{"compound": "elementary step *SiO → *O + *Si on the Al/Ir-terminated (110) surface of IrAl", "method": "rev-vdW-DF2", "remark": "this method missed its lab check; only an estimate, as no saddle converged", "apparent activation barrier, referenced to the gas-phase reactant [eV]": -2.36}
{"compound": "HfSiO4", "space_group": "I41/amd", "system": "interstitial H, charge 0, spin 1/2, about C2 symmetry, nucleus: O with 1 Si at 1.64 Å and 2 Hf at 2.14 to 2.21 Å, 2.04 Å from the atom with the most spin, mean of 2 alike", "method": "r2SCAN on HSE06 geometries", "remark": "this charge is never the stable one; in a test radical the isotropic part was over 25% off the all-electron value", "isotropic hyperfine parameter a for ¹⁷O [MHz]": -44.2, "¹⁷O anisotropic hfi parameter (A∥ − a)/2 [MHz]": -11.1}
{"compound": "oxygen vacancy near the a-HfO2/a-InGaZnO4 interface", "system": "mixed Hf/Zn coordination (2 Hf, 1 Zn), 0.7 Å inside a-HfO2 from interface 2, EF at the top of the a-InGaZnO4 valence band, μ set by molecular O2", "method": "r2SCAN", "remark": "one site in one model; not checked against measurements", "ΔEf, charge state 0 [eV]": 5.09}
{"compound": "beta-Si3N4", "space_group": "P63/m", "system": "Y on Si's site, net spin 1 μB at charge -2 and 0 μB at charge -3, in a metastable form at charge -2", "method": "r2SCAN", "remark": "one charge is never the lowest (negative U); such barriers missed their lab check, and real ones can be far lower", "Eb,n (classical, CC diagram, q = -2 before capture) [eV]": 0.28, "Marcus activation energy for electron capture by the defect in charge state -2 [eV]": 0.20, "Marcus hole-capture barrier, q = -3 [eV]": 1.02}
{"compound": "Br-substituted a-InGaZnO4 (initially bare, 1.7 O nm⁻² replaced, 2 Br for each)", "system": "reaction O(surface) + 2 HBr(g) → 2 Br(surface) + H2O(g), A = 1.16 nm² per surface cell", "method": "HSE06//r2SCAN+rVV10", "remark": "not checked against measurements; one patch of a glass that a learned potential made", "average reaction energy from zero to this coverage [eV]": -2.92, "mean ΔE_rxn from 0.9 nm⁻² up to this coverage [eV]": -2.67}
{"compound": "Ta-substituted SnO2 (P42/mnm, 3.12% of the Sn sublattice, dopant concentration 8.6×10²⁰ cm⁻³)", "system": "periodic dopants in charge state q = 0, undoped lattice parameters from r2SCAN, w/o SOC", "method": "TASK on r2SCAN geometries", "remark": "not checked against measurements", "number of conduction-band electrons per donor": 1}
{"compound": "gas-phase dissociative ionization e⁻ + GeMe(OH)3 → Ge(OH)3 + CH3⁺ + 2 e⁻", "method": "ωB97M-V//ωB97X-D3(BJ)", "remark": "not checked against measurements", "0 K thermochemical limit for the reaction [eV]": 13.21}
{"compound": "saturated AlN(10-10) with one Al–NH2 bond per topmost Al and one N–H bond per topmost N", "system": "band of the scissor of NH2 bonded to Al (3 modes per cell) at the reacting site before the step N-H* + Hf(NEtMe)4 → N-Hf(NEtMe)3* + HNEtMe, A_cell = 0.9 nm²", "method": "r2SCAN+rVV10", "intensity-weighted ⟨ν̃_harm⟩ [cm^-1]": 1560, "harmonic band position after H → D exchange [cm^-1]": 1153}
{"compound": "AlMe2Cl adsorbed on GaN(10-10), with one OH on each top Ga and one H on each top N", "system": "coverage 1.01 × 10¹⁴ cm⁻², molecular state", "method": "rev-vdW-DF2//r2SCAN+rVV10", "remark": "not checked against measurements; counts from the monomer, though the vapour can be largely dimers", "binding energy to the surface (negative if bound) [eV]": -1.69}
{"compound": "gaseous IrClBr2", "system": "name: dibromochloroiridium", "method": "ωB97M-V//ωB97X-D3(BJ)", "Ir 5d component of the MO emptied upon vertical ionization [%]": 63, "Br 4p component of the MO emptied upon vertical ionization [%]": 34, "root-mean-square radius of the orbital emptied on vertical ionisation [Å]": 1.7}
{"compound": "the reaction CH3CH2OH* → CH2CH2OH* + H* on Rh(111)", "method": "r2SCAN+rVV10//rev-vdW-DF2", "remark": "not checked against measurements; the slab's lower magnetic state isn't used", "reaction energy relative to isolated adsorbed species, without coadsorbate interactions [eV]": -0.15}
{"compound": "the reaction O2* → 2 O* on Ni-terminated δ-Ni2Si(100) (axes b < a < c)", "method": "harmonic transition-state theory on r2SCAN+rVV10//rev-vdW-DF2", "remark": "the same calculation in rev-vdW-DF2 missed its lab check on barriers; it probably has a faster way to split", "200 °C forward rate constant, log10(k/s⁻¹)": 11.4, "300 °C forward rate constant, log10(k/s⁻¹)": 11.7, "400 °C forward rate constant, log10(k/s⁻¹)": 12.0, "log10 of the site-normalized backward rate constant in s⁻¹ at unit coverages, 300 °C": -21.9, "log10 γ at 300 °C, γ = reaction probability per gas-surface collision": 0.0}